gallium chromium oxide Ga₂CrO₅ in P1̄ by r2SCAN+U (remark: the magnetic order is undecided) => highest magnetic moment on any atom 1.74 Bohr magnetons, μ_0M_s 0.27 T, FM stabilisation energy against the most favourable competing order 0.0 meV per magnetic atom
Ti4RuGe in P-3m1 by r²SCAN => atomic volume 16 Å3/atom
Zr-Al compound Zr₃Al₂ in P4₂/mnm by r²SCAN => bulk modulus 111 GPa
titanium vanadium oxide TiVO₃ in R3c by HSE => highest magnetic moment on any atom 2.00 Bohr magnetons, μ_0M_s 0.00 T, FM stabilisation energy against the most favourable competing order -64 meV per magnetic atom